Simulation summary

Calculations on a (110)-oriented surface of BaN2O2Si2 (Pbcn, #60) (SiN termination above O) with r2SCAN yield an outward relaxation of surface N atoms relative to the slab center of -0.01 Å and an outward relaxation of surface Si atoms relative to the slab center of -0.25 Å.
Calculations on Cr on Cu's site in Cu2In2Te3S (C2) with HSE06 yield a (0/+1) CTL above the VBM of 0.37 eV and a (0/+1) CTL below the CBM of 0.62 eV.
With r2SCAN, we obtain for a (10-11)-oriented surface of Fe6Ge4Zr (R-3m, #166) (Fe termination above Ge) a WF of 4.6 eV.
With HSE06, we obtain for a disordered solid solution of GdTa0.625Nb0.375O4 (C2/c, #15) a calculated bandgap energy of 5.3 eV.
With HSE06, we obtain for the (20-1) surface of C10H14N2O8P2Zn2 (P21/c) (ending in H (out of C2H) over O (out of CH2O2), H (out of HNO), P (out of CP), HO (out of ZnCH3O), ZnCH2 (out of ZnCH3O), C (out of CP), NO (out of HNO), CH2O (out of CH2O2), C2H, 2 C (out of C2H) and CH2O2, from the bulk band edges) an ionization potential (IP) of 7.7 eV.
Calculations on Al replacing Zn in Cu2In2S5Zn (Cm, #8) with r2SCAN with HSE06 band edges yield a (0/+1) CTL above the VBM of 1.14 eV and a (0/+1) CTL below the CBM of 0.02 eV.
Calculations on a (10-2)-oriented surface of O9Sr3W2 (C2/c, #15) (O termination above O) with r2SCAN yield an E_surf of 0.6 J/m².
Calculations on a neutral S-site vacancy in BaCoOS (Cmcm, #63) (S-rich conditions) with r2SCAN yield a formation energy of the unrelaxed defect of 4.30 eV and a ΔM_tot of 0.0 μ_B.
With r2SCAN, we obtain for a (11-1)-oriented surface of BaCaCuO3 (C2/m, #12) (Ba termination above O, from the bulk band edges) an EA of 2.1 eV.
With r2SCAN, we obtain for a (110)-oriented surface of GaO6Tb3 (Cmc2_1, #36) (O termination above Tb) an outward relaxation of surface O atoms relative to the slab center of -0.22 Å.
With DD-RSH-CAM, we obtain for a C-site vacancy in C15H15NSe2 (P-1, #2) (2i position, fractional coordinates 0.19, 0.49, 0.4) a (0/+2) CTL above the VBM of 1.30 eV and a (0/+2) CTL below the CBM of 4.03 eV.
With r2SCAN+rVV10, we obtain for the (10-17) surface of SrCaTe2 (R-3m) (ending in half a plane of Sr over Te, from the bulk band edges) an ionization potential (IP) of 4.3 eV.